DFT results

KCuF3 (space group Pm-3m) / LDA / density of states within about 0.4 eV of the Fermi energy 0.322 states/eV per atom
Mo2P (space group I4/mcm, tetragonal) / PET-OMat-S (machine-learned potential) / volume per atom 14 Å³/atom
Ag2S2SeTe (space group Cc, monoclinic) / M05 / calculated widest DOS gap near the Fermi level EF 3.339 eV / calculated electronic gap between occupied and empty levels 3.339 eV
Li5AlS4 (space group P21/m), neutral S vacancy (site 2 of 3), 40-atom cell, from the pure elements / GGA-PBEsol / formation enthalpy 3.7 eV
PdTa (space group P4/nmm, tetragonal), Li atom occupying a Pd lattice site, 1 out of 16 / rev-vdW-DF2 (remark: doubtful: it includes the strain energy of another functional's geometry) / substitutional energy 1.4 eV
PtSbSe (space group P213, cubic), In atom occupying a Sb lattice site, 1 out of 16 / GGA-PBEsol (remark: doubtful) / substitutional energy -0.3 eV
L12 NbRu3 (space group Pm-3m), Li substituting for Ru, 1 in 24 / r2SCAN+D3(BJ) / substitutional energy 0.9 eV
CdSiSb2 (space group I-42d), V substituting for Si, 1 in 8 / GGA-PBEsol (remark: doubtful) / substitutional energy 1.2 eV
HfIn4Pd5 (space group P4/mmm, tetragonal) / r2SCAN+SOC (remark: doubtful: it includes the strain energy of another functional's geometry) / heat of formation -0.6 eV per atom
GeS8Si3 (space group I-42m, tetragonal) / rev-vdW-DF2 / bulk modulus B 35 GPa
Mo2ReSe8W (space group Pm, monoclinic), freestanding sheet, 3 layers thick / rev-vdW-DF2 / density of states within about 0.2 eV of the Fermi energy 0.482 states/eV per atom
CaGa4O7 (space group C2/c, monoclinic), Ru atom occupying a Ga lattice site (site 2 of 2), 1 out of 16 / r2SCAN+rVV10 (remark: doubtful) / calculated widest DOS gap near the Fermi level EF 1.851 eV
(100)-oriented BaIrRhSn2 surface (space group I-4m2, tetragonal), 4.4 Å thin film / r2SCAN+SOC / density of states within about 0.2 eV of the Fermi energy 0.707 states/eV per atom
As2CaGa2O7 (space group R32, rhombohedral), neutral As monovacancy, 36 atoms per supercell, pure elements as reference / GGA-PBEsol / formation enthalpy 7.8 eV
GeN4Y2Zn (space group Fmm2, orthorhombic) / r²SCAN / photon energy at which the absorption coefficient reaches 10 μm⁻¹ 3.128 eV / power reflection coefficient at 589 nm 22.01 % / n(589 nm) 2.767 / extinction coefficient at 589 nm 0.017 / n(193 nm) 1.982 / extinction coefficient at 193 nm 1.533
(100)-oriented CN2Ti3 surface (space group P4/nmm, tetragonal), 7.5 Å thin film / GGA-PBEsol / work function φ 3.4 eV
SeTeZr, neutral Se monovacancy in a sheet, 36 atoms per supercell, pure elements as reference / GGA-PBEsol / formation enthalpy 2.7 eV
Zr2NiZn3 (space group P63/mmc) / GGA-PBEsol / density of states within about 0.4 eV of the Fermi energy 0.877 states/eV per atom
(001)-oriented HfNbSn surface (space group I4/mmm, tetragonal), 15.2 Å thin film / r²SCAN / work function φ 3.7 eV
PbS2Sn (space group R3m, rhombohedral), Br atom occupying a S lattice site (6-fold site), 1 out of 14 / rVV10 / substitutional energy 0.3 eV
CdZn3S4 (space group Cm), (010) surface, 7.7 Å film / LDA / VBM depth below vacuum 6.2 eV
MgHg3Se4 (space group P-43m), Br substituting for Se, 1 in 16 / GGA-PBEsol / substitutional energy -0.2 eV
(100)-oriented AuHfTa surface (space group P4/nmm, tetragonal), 10.3 Å thin film / optB86b-vdW / work function φ 4.1 eV
(111)-oriented CdO surface (space group Pm-3n, cubic), 3.6 Å thin film / r²SCAN / specific surface energy 0.6 J/m^2 [expt.: CdO (Fm-3m): mean surface energy = 0.5 J/m² (rough surface enthalpy from heat of dissolution of powder, heat of solution calorimetry)]